First-principles data

PET-OMat-S (machine-learned potential) run on TiCu3Zn4 (space group P4/mmm), Pd substituting for Cu (site 3 of 3), 1 in 12 finished: substitutional energy = -0.56 eV
BLYP run on HfNiPt2Si4 (space group Pm, no. 6), Au-on-Pt substitution (Au_Pt) (9-fold site), 1 out of 8 (remark: doubtful: it includes the strain energy of another functional's geometry) finished: substitutional energy = 1.39 eV
PBEsol run on As2Ga3P (space group C2/m, no. 12) finished: mean atomic volume = 17.9 Å³ per atom
PET-OMat-S+D3(BJ) (machine-learned potential) run on Hf2S5TeZr (space group P1, no. 1) finished: formation energy = -1.54 eV atom⁻¹